At the B3LYP-D4/C-PCM with no outer waters level, [Sr(C4H4O6)(OH)(H2O)5]- in aqueous media (distorted pentagonal bipyramidal, singlet, ligand bound by 1 carboxyl O, protonated at alcohol O ×2; ligand, in any protonation state: L-tartrate) shows a bond length r(Sr–O) to the ligand's carboxyl group of 2.533 angstrom, a strontium–hydroxide bond length of 2.455 angstrom, a shortest Sr–O(aqua) bond length of 2.577 angstrom and a largest Sr–Ow bond distance of 2.772 angstrom.